Simulation summary

* Bi/Ru(0001) (single adatom, B step, triangular microfacet): PBEsol (remark: the same calculation in r2SCAN+rVV10 missed its lab check on metal adatoms) ΔE$_{ads}$ at the bottom of the step, from the free atom (negative for exothermic adsorption) -5.174 eV